Relaxed structures from a DFT study of these cases:
- C on Ga's site with added H near the interface of Si3N4 on the polar faces of GaN
- C on Ga's site near the interface of Si3N4 on the polar faces of GaN

They can include metastable forms and reference structures, such as a clean host or a free molecule. Learned potentials proposed many of the starting structures, and made any amorphous part.

A periodic cell (CGa74H21N146Si50, charge -1), relaxed in r2SCAN:
292
Lattice="11.4786 0 0 -0.4415 11.4701 0 -0.2932 -0.2245 23.9293" pbc="T T T"
H 7.298 10.29 0.024
N 10.166 1.234 0.444
N 0.038 6.637 0.534
N 9.185 4.41 0.682
N 1.699 0.437 0.833
N 7.001 1.967 0.796
N 3.846 2.717 0.838
N 0.767 3.574 0.832
N 6.14 4.982 0.764
N 2.182 8.862 0.833
N 10.551 9.642 0.787
N 4.311 11.095 0.781
N 3.071 5.783 0.856
N 8.316 7.362 0.928
N 5.282 8.083 0.899
N 7.435 10.405 1.016
Ga 8.746 2.502 1.261
Ga 9.248 10.977 1.338
Ga 0.415 1.682 1.36
Ga 5.702 3.174 1.417
Ga 10.955 4.881 1.42
Ga 4.764 6.267 1.424
Ga 1.794 7.033 1.363
Ga 10.146 7.847 1.356
Ga 0.855 10.19 1.393
Ga 6.543 0.272 1.451
Ga 3.382 0.905 1.464
Ga 2.594 4.093 1.463
Ga 7.854 5.569 1.465
Ga 3.934 9.341 1.5
Ga 7.014 8.617 1.575
N 0.373 1.741 3.332
N 8.814 2.506 3.271
N 10.982 4.835 3.337
N 1.713 7.093 3.346
N 10.125 7.852 3.312
N 9.24 10.939 3.311
N 6.556 0.195 3.404
N 3.493 0.951 3.409
N 5.674 3.266 3.374
N 2.59 4.005 3.398
N 7.892 5.559 3.381
N 4.839 6.321 3.389
N 3.937 9.365 3.415
N 0.833 10.129 3.36
N 7.027 8.614 3.475
Ga 1.699 0.453 4.005
Ga 10.113 1.24 4.008
Ga 7.031 1.996 3.971
Ga 3.919 2.74 4.039
Ga 0.824 3.509 3.997
Ga 9.222 4.272 3.989
Ga 6.126 5.035 4.04
Ga 3.046 5.807 3.986
Ga -0.033 6.606 4.022
Ga 8.377 7.339 4.04
Ga 2.144 8.869 4.023
Ga 10.554 9.647 3.997
Ga 7.478 10.426 4.034
Ga 5.257 8.086 4.081
Ga 4.365 11.16 4.067
N 7.03 1.986 5.936
N 0.84 3.504 5.939
N 9.223 4.278 5.93
N 3.058 5.8 5.936
N 10.558 9.643 5.949
N 1.711 0.458 5.968
N 10.118 1.223 5.965
N 3.927 2.749 5.985
N 6.153 5.04 5.981
N -0.038 6.583 5.959
N 8.384 7.349 5.977
N 5.269 8.099 6.014
N 2.163 8.89 5.958
N 7.483 10.406 5.984
N 4.37 11.163 6.005
Ga 6.588 0.207 6.616
Ga 3.469 0.969 6.635
Ga 0.407 1.736 6.649
Ga 8.787 2.493 6.599
Ga 5.701 3.248 6.606
Ga 2.595 4.029 6.619
Ga 11.001 4.775 6.576
Ga 7.921 5.571 6.609
Ga 4.809 6.301 6.622
Ga 1.753 7.092 6.575
Ga 10.144 7.877 6.648
Ga 7.052 8.614 6.634
Ga 3.924 9.372 6.625
Ga 0.834 10.151 6.65
Ga 9.251 10.907 6.645
N 8.778 2.494 8.543
N 10.999 4.748 8.487
N 1.788 7.109 8.478
N 6.579 0.192 8.572
N 3.476 0.973 8.584
N 0.421 1.728 8.609
N 5.7 3.249 8.553
N 2.596 4.023 8.571
N 7.929 5.607 8.559
N 4.82 6.29 8.558
N 10.183 7.9 8.595
N 7.074 8.601 8.593
N 3.94 9.359 8.559
N 0.848 10.149 8.606
N 9.253 10.897 8.59
Ga 9.243 4.297 9.133
Ga 0.021 6.559 9.124
Ga 10.119 1.223 9.211
Ga 7.02 1.981 9.2
Ga 3.921 2.762 9.223
Ga 6.165 5.034 9.167
Ga 3.017 5.81 9.236
Ga 5.277 8.077 9.157
Ga 2.162 8.853 9.216
Ga 7.487 10.402 9.211
Ga 4.347 11.144 9.18
Ga 1.732 0.439 9.308
Ga 0.847 3.534 9.292
Ga 8.464 7.374 9.254
Ga 10.589 9.664 9.411
N 0.446 6.135 10.823
N 10.064 1.276 11.138
N 9.224 4.342 11.059
N 6.218 4.997 11.114
N 5.295 8.059 11.092
N 4.307 11.091 11.115
N 7.009 1.965 11.167
N 3.94 2.761 11.179
N 3.154 5.781 11.163
N 2.168 8.814 11.171
N 7.453 10.41 11.176
N 1.788 0.401 11.293
N 0.864 3.391 11.289
N 8.512 7.452 11.267
N 10.586 9.884 11.337
Ga 11.014 4.808 11.636
Ga 6.5 0.16 11.718
Ga 8.792 2.571 11.701
Ga 7.922 5.6 11.748
Ga 4.881 6.254 11.717
Ga 3.936 9.276 11.736
Ga 3.533 0.972 11.834
Ga 5.7 3.236 11.782
Ga 1.727 7.009 11.771
Ga 7.013 8.635 11.756
Ga 0.375 1.625 11.879
Ga 2.607 4.058 11.896
C 9.822 7.606 11.945
Ga 9.171 11.011 11.859
Ga 0.893 10.057 11.987
N 9.777 7.712 13.339
H 0.161 1.397 13.412
N 6.075 -0.047 13.537
H 3.93 1.188 13.475
N 8.923 2.95 13.561
N 10.734 5.21 13.562
N 4.993 6.101 13.621
N 6.882 8.294 13.624
N 7.985 5.731 13.682
N 1.343 7.148 13.693
N 4.001 8.674 13.75
N 2.93 4.268 13.789
N 5.562 3.156 13.857
N 8.982 0.009 13.957
H -0.068 4.568 14.01
N 1.533 9.814 13.966
H 6.524 3.391 14.123
Si 9.106 4.563 14.092
Si -0.279 6.847 14.132
Si 8.245 7.384 14.135
H 4.206 9.615 14.122
Si 5.411 7.614 14.213
Si 4.531 4.642 14.346
H 0.4 2.657 14.415
Si 5.49 1.303 14.504
Si 2.327 8.338 14.47
H 9.284 10.982 14.491
Si 6.917 11.191 14.624
Si 8.779 1.712 14.715
N 0.511 3.395 15.118
Si 2.14 3.896 15.238
Si 0.864 10.602 15.247
N 7.182 1.382 15.258
N 1.482 0.808 15.512
N 10.637 10.638 15.673
N 3.325 2.729 15.845
N 9.174 4.328 15.757
N 8.44 7.891 15.81
N 4.6 0.434 15.896
N 10.05 1.834 15.92
N -0.451 6.836 15.919
N 5.654 7.644 15.922
N 6.544 10.179 15.928
N 4.673 4.824 16.085
Si 10.585 3.453 16.156
N 2.763 8.039 16.167
Si -0.145 0.803 16.27
Si 2.982 1.168 16.283
H 9.037 5.125 16.363
N 1.916 5.258 16.363
Si 6.998 8.6 16.426
Si 9.767 7.604 16.858
Si 4.332 7.923 16.906
N 1.258 10.036 16.898
Si 5.225 10.863 16.908
H 6.362 2.038 17.029
Si 4.498 3.334 16.97
Si 0.46 5.783 17.085
Si 3.405 5.385 17.186
Si -0.392 10.201 17.293
N 4.213 9.571 17.537
N 11.053 4.227 17.583
Si 2.476 9.168 17.594
N 5.654 2.346 17.705
H 6.78 6.045 17.824
N 2.565 1.343 17.935
N 10.262 8.921 17.922
N -0.174 0.317 17.999
N 9.368 6.443 18.048
N 4.018 6.688 18.096
N 7.071 8.764 18.142
N 6.827 0.116 18.164
N 3.454 3.997 18.189
H 2.011 0.605 18.342
N 0.574 6.766 18.536
H 8.74 2.144 18.624
Si 7.904 5.993 18.772
Si 2.64 2.726 18.934
Si 7.347 10.359 18.869
Si 10.049 3.894 19.027
Si 5.894 1.273 19.136
N 9.63 2.213 19.113
N 8.337 4.43 19.317
Si 10.543 6.519 19.331
N 2.08 8.848 19.331
Si 10.342 0.688 19.415
N 8.953 10.676 19.501
Si 10.082 9.297 19.631
Si 6.481 8.121 19.707
Si 4.247 6.271 19.811
N 4.956 -0.062 19.947
Si 1.574 7.265 19.912
N 1.262 3.022 19.959
N 10.911 4.991 20.049
N 3.777 2.308 20.131
N 5.403 4.902 20.156
N 7.481 6.856 20.232
N 2.528 5.855 20.252
N 9.876 7.766 20.293
N 4.873 7.918 20.26
N 6.618 9.751 20.308
N 6.378 2.477 20.351
Si 7.1 4.039 20.424
N 2.122 0.314 20.515
Si 1.098 4.654 20.599
N -0.054 9.888 20.586
Si 1.696 10.059 20.583
Si 4.876 3.369 20.749
Si 3.756 0.742 20.796
Si 4.761 9.736 20.796
N 10.97 0.933 21.133
Si 1.111 1.597 21.055
H -0.413 10.704 21.098
N 0.681 7.367 21.539
Si 8.68 7.366 21.456
H 0.138 8.229 21.5
N 3.121 9.873 21.674
Si 7.243 10.091 21.908
N 8.35 0.281 22.154
N 7.357 4.298 22.163
N 0.754 4.83 22.308
N 8.191 8.742 22.305
N 4.514 3.635 22.413
N 9.535 6.027 22.354
N 5.515 10.142 22.396
H 7.556 0.813 22.532
N 4.068 0.936 22.471
Si 9.794 1.255 22.505
N 1.668 2.303 22.533
N 10.114 3.032 22.518
H 5.493 6.115 22.561
Si -0.174 6.241 22.641
Si 8.963 4.395 22.834
Si 5.785 4.718 22.945
Si 3.425 2.404 23.047
Si 0.375 3.355 23.042
Si 4.042 10.825 22.96
H 1.949 8.642 23.74
H 10.188 9.407 23.695
H 7.967 7.292 23.847
H 5.032 7.914 23.809

A periodic cell (CGa74H21N146Si50, charge +1), relaxed in r2SCAN:
292
Lattice="11.4786 0 0 -0.4415 11.4701 0 -0.2932 -0.2245 23.9293" pbc="T T T"
H 7.266 10.289 0.027
N 10.164 1.229 0.449
N 0.036 6.628 0.54
N 9.186 4.403 0.687
N 1.692 0.428 0.849
N 6.999 1.96 0.813
N 3.846 2.708 0.846
N 0.767 3.565 0.838
N 6.138 4.975 0.773
N 2.175 8.852 0.839
N 10.544 9.632 0.793
N 4.309 11.085 0.784
N 3.066 5.77 0.876
N 8.31 7.351 0.935
N 5.272 8.073 0.909
N 7.425 10.397 1.018
Ga 8.745 2.496 1.26
Ga 9.238 10.969 1.327
Ga 0.409 1.674 1.362
Ga 5.698 3.167 1.42
Ga 10.954 4.869 1.421
Ga 4.76 6.255 1.428
Ga 1.79 7.023 1.365
Ga 10.141 7.835 1.353
Ga 0.848 10.178 1.393
Ga 6.537 0.265 1.455
Ga 3.379 0.896 1.462
Ga 2.589 4.079 1.471
Ga 7.852 5.555 1.469
Ga 3.925 9.333 1.502
Ga 7.007 8.609 1.571
N 0.362 1.727 3.346
N 8.805 2.496 3.286
N 10.973 4.818 3.345
N 10.114 7.835 3.319
N 9.226 10.927 3.312
N 6.543 0.184 3.415
N 3.48 0.936 3.416
N 5.663 3.252 3.385
N 2.578 3.989 3.415
N 7.884 5.539 3.392
N 4.828 6.306 3.403
N 1.703 7.079 3.356
N 3.919 9.353 3.425
N 0.822 10.112 3.37
N 7.013 8.603 3.478
Ga 1.688 0.436 3.997
Ga 10.099 1.224 4.004
Ga 7.021 1.986 3.968
Ga 3.909 2.722 4.037
Ga 0.811 3.495 4.001
Ga 9.217 4.258 3.998
Ga 6.117 5.02 4.038
Ga 3.034 5.794 3.986
Ga -0.04 6.586 4.014
Ga 8.36 7.323 4.025
Ga 2.128 8.851 4.028
Ga 10.538 9.635 3.981
Ga 7.465 10.415 4.024
Ga 5.241 8.074 4.072
Ga 4.351 11.147 4.065
N 7.018 1.973 5.948
N 10.535 9.625 5.948
N 1.692 0.431 5.98
N 10.099 1.2 5.978
N 3.914 2.724 5.993
N 0.82 3.485 5.96
N 9.22 4.263 5.961
N 6.14 5.021 5.99
N 3.037 5.784 5.953
N -0.049 6.556 5.96
N 8.355 7.33 5.973
N 5.246 8.084 6.016
N 2.137 8.86 5.984
N 7.463 10.395 5.989
N 4.35 11.145 6.014
Ga 6.565 0.196 6.606
Ga 3.448 0.947 6.633
Ga 0.388 1.711 6.635
Ga 8.774 2.474 6.599
Ga 5.684 3.231 6.604
Ga 2.585 4.004 6.605
Ga 10.997 4.766 6.597
Ga 7.904 5.553 6.601
Ga 4.795 6.282 6.605
Ga 1.726 7.063 6.594
Ga 10.124 7.845 6.587
Ga 7.025 8.604 6.605
Ga 3.902 9.356 6.617
Ga 0.807 10.125 6.637
Ga 9.229 10.885 6.63
N 11.012 4.753 8.543
N 1.742 7.061 8.53
N 10.148 7.845 8.532
N 6.549 0.184 8.575
N 3.435 0.939 8.597
N 0.393 1.693 8.615
N 8.774 2.472 8.563
N 5.68 3.233 8.563
N 2.587 3.991 8.566
N 7.917 5.594 8.577
N 4.808 6.269 8.554
N 7.036 8.6 8.582
N 3.903 9.338 8.562
N 0.789 10.098 8.637
N 9.232 10.858 8.615
Ga 9.236 4.28 9.133
Ga 5.245 8.06 9.134
Ga 10.099 1.188 9.21
Ga 7.001 1.97 9.195
Ga 3.904 2.727 9.224
Ga 6.151 5.015 9.17
Ga 3.03 5.773 9.196
Ga -0.018 6.556 9.178
Ga 8.424 7.383 9.172
Ga 2.141 8.824 9.221
Ga 7.442 10.399 9.199
Ga 4.316 11.124 9.181
Ga 1.692 0.396 9.298
Ga 0.845 3.48 9.253
Ga 10.523 9.563 9.303
N 9.225 4.33 11.061
N 6.212 5.017 11.127
N 3.051 5.768 11.139
N -0.011 6.577 11.052
N 5.28 8.029 11.074
N 4.262 11.076 11.12
N 10.068 1.174 11.164
N 7.002 1.967 11.166
N 3.908 2.723 11.182
N 8.647 7.586 11.229
N 2.156 8.797 11.178
N 7.394 10.42 11.174
N 1.653 0.32 11.289
N 0.838 3.466 11.258
N 10.362 9.37 11.455
Ga 10.999 4.869 11.634
Ga 6.436 0.187 11.724
Ga 8.786 2.55 11.702
Ga 7.958 5.631 11.734
Ga 4.819 6.236 11.71
Ga 6.968 8.651 11.723
Ga 3.934 9.263 11.743
Ga 5.68 3.225 11.781
Ga 1.674 7.003 11.77
Ga 3.45 0.922 11.877
Ga 0.352 1.667 11.885
Ga 2.611 4.027 11.918
C 9.758 8.159 11.933
Ga 9.049 10.994 11.946
Ga 0.932 9.991 12.073
N 9.891 7.855 13.306
H 3.66 1.082 13.448
H 0.193 1.48 13.42
N 8.955 2.957 13.549
N 6.088 0.032 13.558
N 10.763 5.244 13.566
N 8.067 5.776 13.645
N 5.006 6.097 13.605
N 6.929 8.284 13.574
N 1.395 7.139 13.698
N 4.04 8.68 13.739
N 2.945 4.279 13.789
N 9.016 -0.013 13.949
N 5.571 3.14 13.874
H -0.03 4.609 14.022
N 1.541 9.793 13.974
H 6.54 3.395 14.101
Si 9.15 4.577 14.085
Si -0.224 6.876 14.141
Si 8.323 7.421 14.095
H 4.245 9.617 14.124
Si 5.454 7.606 14.2
H 0.424 2.683 14.413
Si 4.541 4.648 14.361
Si 2.375 8.324 14.484
H 9.313 10.974 14.521
Si 5.599 1.355 14.603
Si 6.942 11.2 14.628
Si 8.835 1.733 14.723
N 0.53 3.426 15.11
Si 2.16 3.912 15.25
N 7.26 1.393 15.291
Si 0.891 10.607 15.26
N 1.518 0.813 15.503
N 9.19 4.329 15.744
N 10.665 10.652 15.669
N 3.353 2.748 15.843
N 8.489 7.924 15.766
N 4.649 0.472 15.908
N 10.099 1.843 15.907
N -0.425 6.858 15.906
N 5.695 7.653 15.901
N 6.569 10.185 15.914
N 4.694 4.841 16.087
Si 10.611 3.469 16.159
N 2.802 8.041 16.161
Si -0.103 0.813 16.283
Si 3.013 1.187 16.283
H 9.036 5.115 16.363
N 1.938 5.277 16.361
Si 7.037 8.609 16.417
Si 9.793 7.619 16.854
Si 4.374 7.928 16.902
N 1.284 10.029 16.891
Si 5.259 10.872 16.924
Si 4.521 3.353 16.985
H 6.421 2.09 17.076
Si 0.481 5.793 17.091
Si 3.422 5.402 17.194
Si -0.368 10.208 17.298
N 4.241 9.578 17.522
N 11.072 4.242 17.58
Si 2.505 9.168 17.603
N 5.68 2.373 17.721
H 6.802 6.044 17.812
N 2.585 1.357 17.927
N 10.279 8.93 17.917
N -0.144 0.324 17.998
N 9.385 6.45 18.031
N 4.05 6.701 18.093
N 7.099 8.771 18.129
N 6.844 0.126 18.164
N 3.466 4.01 18.189
H 2.058 0.608 18.349
N 0.591 6.779 18.53
H 8.733 2.155 18.683
Si 7.922 5.996 18.766
Si 2.662 2.734 18.941
Si 7.37 10.369 18.87
Si 10.066 3.9 19.033
N 9.658 2.22 19.101
Si 5.903 1.282 19.153
N 8.357 4.436 19.317
Si 10.559 6.526 19.327
N 2.103 8.853 19.328
Si 10.364 0.695 19.418
N 8.975 10.684 19.491
Si 10.098 9.302 19.633
Si 6.502 8.126 19.704
Si 4.269 6.277 19.819
N 4.974 -0.064 19.947
Si 1.59 7.272 19.917
N 1.286 3.027 19.964
N 10.933 5 20.044
N 3.814 2.302 20.116
N 5.419 4.904 20.16
N 2.547 5.863 20.248
N 7.498 6.859 20.222
N 9.888 7.769 20.286
N 4.893 7.925 20.256
N 6.639 9.753 20.303
N 6.405 2.481 20.362
Si 7.116 4.05 20.429
N 2.14 0.32 20.508
Si 1.118 4.659 20.604
N -0.035 9.891 20.579
Si 1.714 10.064 20.583
Si 3.774 0.74 20.798
Si 4.897 3.369 20.759
Si 4.778 9.735 20.799
N 10.986 0.935 21.133
Si 1.127 1.598 21.058
H -0.395 10.705 21.097
N 0.692 7.368 21.539
Si 8.694 7.366 21.456
H 0.149 8.23 21.502
N 3.136 9.875 21.672
Si 7.259 10.091 21.909
N 8.363 0.281 22.147
N 7.364 4.308 22.17
N 0.767 4.829 22.312
N 8.206 8.741 22.305
N 4.521 3.634 22.418
N 9.547 6.026 22.353
N 5.53 10.142 22.396
H 7.563 0.817 22.505
N 4.08 0.935 22.474
Si 9.802 1.256 22.504
N 1.679 2.301 22.539
N 10.122 3.032 22.521
H 5.493 6.117 22.573
Si -0.165 6.239 22.642
Si 8.97 4.395 22.837
Si 0.383 3.353 23.044
Si 5.789 4.72 22.952
Si 4.054 10.822 22.961
Si 3.433 2.402 23.053
H 1.941 8.632 23.747
H 10.182 9.395 23.701
H 5.018 7.899 23.818
H 7.961 7.273 23.852

A periodic cell (CGa74H21N146Si50, charge +2, net moment 1 μB), relaxed in r2SCAN:
292
Lattice="11.4786 0 0 -0.4415 11.4701 0 -0.2932 -0.2245 23.9293" pbc="T T T"
H 7.25 10.309 0.017
N 10.164 1.234 0.446
N 0.035 6.641 0.538
N 9.182 4.414 0.687
N 6.99 1.974 0.804
N 3.842 2.725 0.841
N 0.756 3.588 0.84
N 6.132 4.993 0.764
N 2.176 8.866 0.822
N 10.537 9.647 0.771
N 4.307 11.091 0.778
N 3.061 5.785 0.87
N 8.303 7.366 0.924
N 5.266 8.085 0.903
N 1.682 0.47 1.026
N 7.42 10.407 1.007
Ga 8.728 2.52 1.258
Ga 10.128 7.841 1.346
Ga 9.225 10.982 1.324
Ga 0.321 1.77 1.401
Ga 5.705 3.195 1.418
Ga 10.941 4.903 1.424
Ga 4.756 6.27 1.428
Ga 1.782 7.029 1.369
Ga 0.825 10.112 1.398
Ga 6.547 0.279 1.455
Ga 3.475 0.937 1.489
Ga 2.583 4.101 1.475
Ga 7.845 5.573 1.464
Ga 3.928 9.34 1.507
Ga 7 8.621 1.567
N 0.358 1.756 3.349
N 8.798 2.522 3.278
N 10.964 4.849 3.347
N 10.108 7.865 3.311
N 0.822 10.152 3.346
N 9.219 10.952 3.3
N 6.535 0.206 3.408
N 3.474 0.961 3.414
N 5.654 3.277 3.378
N 2.566 4.019 3.419
N 7.875 5.565 3.388
N 4.812 6.33 3.402
N 1.688 7.109 3.356
N 3.91 9.374 3.425
N 7.004 8.624 3.471
Ga 1.684 0.471 4.021
Ga 10.079 1.247 4.007
Ga 7.011 2.009 3.969
Ga 3.904 2.762 4.043
Ga 0.8 3.54 4.02
Ga 9.208 4.287 4
Ga 6.105 5.047 4.039
Ga 3.02 5.829 4.002
Ga -0.055 6.619 4.029
Ga 8.352 7.349 4.029
Ga 2.128 8.87 4.04
Ga 10.523 9.664 3.979
Ga 7.456 10.433 4.026
Ga 5.238 8.094 4.08
Ga 4.353 11.162 4.073
N 7.004 1.998 5.938
N 10.536 9.671 5.931
N 1.687 0.476 5.972
N 10.092 1.239 5.962
N 3.899 2.762 5.987
N 0.797 3.535 5.974
N 9.21 4.296 5.959
N 6.117 5.053 5.985
N 3.007 5.832 5.973
N -0.075 6.602 5.978
N 8.349 7.361 5.974
N 5.237 8.112 6.019
N 2.122 8.888 5.99
N 7.457 10.418 5.981
N 4.34 11.173 6.009
Ga 6.562 0.218 6.609
Ga 3.448 0.983 6.636
Ga 0.374 1.75 6.639
Ga 8.759 2.505 6.593
Ga 5.674 3.258 6.601
Ga 2.572 4.042 6.612
Ga 10.97 4.817 6.621
Ga 7.885 5.579 6.594
Ga 4.776 6.316 6.616
Ga 1.687 7.102 6.632
Ga 10.105 7.912 6.608
Ga 7.019 8.63 6.617
Ga 3.894 9.383 6.626
Ga 0.804 10.171 6.649
Ga 9.223 10.925 6.629
N 8.75 2.506 8.542
N 6.549 0.196 8.569
N 3.45 0.986 8.585
N 0.387 1.752 8.606
N 5.667 3.255 8.553
N 2.57 4.038 8.568
N 10.974 4.834 8.598
N 7.884 5.603 8.553
N 4.765 6.304 8.566
N 1.654 7.103 8.605
N 10.114 7.968 8.554
N 7.035 8.61 8.591
N 3.896 9.36 8.565
N 0.817 10.176 8.607
N 9.224 10.925 8.578
Ga 9.185 4.294 9.14
Ga 10.084 1.239 9.206
Ga 6.985 1.985 9.192
Ga 3.895 2.77 9.223
Ga 0.828 3.535 9.242
Ga 6.115 5.038 9.158
Ga 2.984 5.82 9.21
Ga -0.14 6.658 9.189
Ga 8.414 7.37 9.171
Ga 5.243 8.091 9.153
Ga 2.126 8.89 9.231
Ga 7.463 10.416 9.196
Ga 4.317 11.153 9.18
Ga 1.71 0.467 9.301
Ga 10.555 9.721 9.394
N 10.057 1.272 11.138
N 9.158 4.311 11.067
N 6.118 5.014 11.112
N 5.305 8.045 11.088
N 4.278 11.096 11.115
N 6.973 1.957 11.159
N 3.889 2.793 11.177
N 0.815 3.564 11.235
N 2.922 5.847 11.156
N -0.4 6.768 11.219
N 8.673 7.347 11.19
N 2.139 8.853 11.182
N 7.461 10.394 11.161
N 1.746 0.474 11.282
N 10.588 9.832 11.336
Ga 6.483 0.143 11.715
Ga 8.748 2.527 11.714
Ga 10.902 4.793 11.679
Ga 4.753 6.272 11.71
Ga 7.065 8.614 11.717
Ga 5.658 3.221 11.79
Ga 7.841 5.537 11.757
Ga 1.604 7.125 11.824
Ga 3.945 9.287 11.751
Ga 3.507 0.986 11.864
Ga 0.345 1.714 11.852
Ga 2.586 4.074 11.935
C 9.934 7.35 11.852
Ga 9.184 10.992 11.868
Ga 0.884 10.126 12.001
N 9.941 7.559 13.215
H 0.2 1.552 13.391
N 6.094 -0.043 13.536
H 3.861 1.155 13.459
N 8.929 2.92 13.562
N 10.787 5.123 13.594
N 4.982 6.086 13.595
N 6.96 8.236 13.559
N 8.043 5.709 13.664
N 1.405 7.112 13.726
N 4.056 8.67 13.735
N 2.937 4.255 13.8
N 9.017 -0.017 13.943
N 5.572 3.132 13.855
H -0.038 4.443 14.031
N 1.566 9.792 13.954
H 6.539 3.367 14.102
Si 9.125 4.516 14.118
Si 8.337 7.36 14.08
H 4.267 9.607 14.116
Si -0.181 6.74 14.195
Si 5.468 7.587 14.188
Si 4.545 4.626 14.354
Si 5.546 1.295 14.543
H 0.448 2.618 14.466
Si 2.389 8.333 14.483
H 9.313 10.955 14.491
Si 6.948 11.174 14.611
Si 8.816 1.684 14.724
N 0.545 3.367 15.158
Si 0.907 10.581 15.247
N 7.222 1.36 15.263
Si 2.171 3.873 15.269
N 1.517 0.788 15.498
N 8.527 7.899 15.739
N 10.679 10.61 15.664
N 3.367 2.711 15.844
N 9.197 4.295 15.777
N 4.638 0.421 15.896
N 10.085 1.804 15.916
N -0.409 6.786 15.93
N 5.718 7.622 15.89
N 6.586 10.155 15.904
N 4.704 4.811 16.081
Si 10.611 3.42 16.188
N 2.819 8.018 16.157
Si -0.107 0.774 16.269
Si 3.014 1.151 16.284
H 9.049 5.086 16.391
N 1.948 5.24 16.376
Si 7.061 8.582 16.399
Si 9.81 7.582 16.854
Si 4.394 7.9 16.894
N 1.305 10.01 16.889
Si 5.27 10.842 16.906
H 6.408 2.03 17.045
Si 4.535 3.318 16.979
Si 0.496 5.737 17.12
Si 3.441 5.372 17.194
Si -0.347 10.175 17.289
N 4.264 9.545 17.526
N 11.079 4.2 17.607
Si 2.526 9.145 17.594
N 5.69 2.332 17.711
H 6.805 6.015 17.818
N 2.584 1.333 17.932
N 10.302 8.895 17.911
N -0.138 0.291 17.992
N 9.39 6.423 18.034
N 4.067 6.675 18.09
N 7.121 8.739 18.118
N 6.857 0.095 18.156
N 3.486 3.981 18.191
H 2.034 0.593 18.341
N 0.599 6.743 18.543
H 8.749 2.126 18.652
Si 7.928 5.971 18.769
Si 2.667 2.711 18.94
Si 7.382 10.338 18.857
Si 5.925 1.253 19.14
N 9.655 2.189 19.112
Si 10.068 3.87 19.051
N 8.363 4.413 19.327
Si 10.563 6.498 19.331
N 2.115 8.828 19.325
Si 10.366 0.662 19.404
N 8.984 10.65 19.488
Si 10.11 9.274 19.621
Si 6.509 8.103 19.693
Si 4.278 6.258 19.814
N 4.983 -0.079 19.95
Si 1.601 7.25 19.916
N 1.297 3.007 19.985
N 3.801 2.288 20.135
N 10.935 4.975 20.06
N 5.427 4.885 20.162
N 7.504 6.84 20.225
N 2.557 5.841 20.251
N 9.899 7.746 20.287
N 4.901 7.906 20.254
N 6.646 9.731 20.294
N 6.403 2.46 20.36
Si 7.116 4.029 20.427
N 2.142 0.298 20.515
Si 1.127 4.644 20.605
N -0.026 9.867 20.574
Si 1.722 10.04 20.571
Si 3.777 0.723 20.794
Si 4.899 3.351 20.75
Si 4.789 9.715 20.789
N 10.984 0.914 21.133
Si 1.124 1.573 21.056
H -0.391 10.679 21.087
N 0.704 7.352 21.544
Si 8.7 7.352 21.451
H 0.156 8.212 21.499
N 3.145 9.859 21.672
Si 7.271 10.073 21.897
N 8.366 0.269 22.145
N 7.36 4.297 22.17
N 0.78 4.811 22.319
N 8.222 8.73 22.305
N 4.519 3.626 22.413
N 9.552 6.015 22.355
N 5.542 10.127 22.395
H 7.558 0.807 22.481
N 4.069 0.92 22.48
Si 9.797 1.253 22.48
N 10.114 3.025 22.521
N 1.649 2.239 22.579
H 5.485 6.12 22.558
Si -0.158 6.227 22.635
Si 8.963 4.394 22.833
Si 5.785 4.725 22.938
Si 4.067 10.809 22.947
Si 3.44 2.398 23.045
Si 0.367 3.342 23.042
H 1.948 8.624 23.729
H 10.153 9.392 23.679
H 7.954 7.297 23.841
H 5.011 7.912 23.812
